Calculated properties

Within DFT-PBEsol, the (11-20) surface plane of strontium subnitride in R-3m (5.7 Å thick) is found to have a surface energy of 0.69 J/m².

The (100) surface of Cu2GaBSe4 in I-4 (13.3 Å film) was studied in DFT (LDA), where its surface energy equals 1.07 J/m².

The (100) surface of monoclinic InGaO3 in C2/m (6.4 Å film) was studied in PET-OMat-S (machine-learned potential), where its surface energy equals 0.37 J/m².

The (10-11) surface of SrCd2As2 in P-3m1 (10.2 Å film) was studied in PET-OMat-S (machine-learned potential), where its surface energy equals 0.35 J/m².

The (1 1 0) surface plane of NbRu2Al in Fm-3m (8.7 Å thick) was studied in DFT-r2SCAN, where its surface energy equals 2.79 J/m².

Within PET-OMAD-S (machine-learned potential), the (1 0 0) surface plane of IrAgSi2 in Pmn21 (3.6 Å thick) is found to have a surface energy of 1.30 J/m².

Within DFT-PBEsol, the (10-10) surface of MoAl5 in P6322 (12.8 Å film) (remark: doubtful: it includes the strain energy of another functional's geometry) is found to have a surface energy of 2.10 J/m².

The (11-20) surface of Ce2NiSi3 in P-6m2 (8.1 Å film) was studied in DFT-r2SCAN (remark: doubtful: it includes the strain energy of another functional's geometry), where its surface energy equals 1.46 J/m².

Within DFT (LDA), the (0001) surface plane of ScAu3 in P63/mmc (9.6 Å thick) (remark: doubtful: it includes the strain energy of another functional's geometry) is found to have a surface energy of 1.45 J/m².

The (1 1 0) surface plane of nickel in Fm-3m (3.7 Å thick) was studied in DFT-PBEsol, where its surface energy equals 2.69 J/m². In experiments on Ni (Fm-3m), the mean surface energy is 1.94 J/m² (at melting point, in vacuum, zero creep).

Within MACE-MPA-0 (machine-learned potential), the (1 0 0) surface plane of VNbO4 in Imm2 (4.0 Å thick) is found to have a surface energy of 0.46 J/m².

Within DFT-PBEsol, the (0 1 0) surface plane of InGaAlAs3 in Cm (6.2 Å thick) is found to have a surface energy of 0.71 J/m².

The (0 1 0) surface plane of TiNbAl6 in C2/m (3.8 Å thick) was studied in DFT-r2SCAN (remark: doubtful: it includes the strain energy of another functional's geometry), where its surface energy equals 2.01 J/m².

Within DFT-PBEsol, the (110) surface of C11b Cr2Al in I4/mmm (10.3 Å film) (remark: doubtful) is found to have a surface energy of 2.59 J/m².

The (010) surface of GeSiO4 in P21/c (6.6 Å film) was studied in MACE-MPA-0 (machine-learned potential), where its surface energy equals 0.96 J/m².

Within DFT-PBEsol, the (100) surface of Ni2Cu in I4/mmm (4.9 Å film) is found to have a surface energy of 2.44 J/m².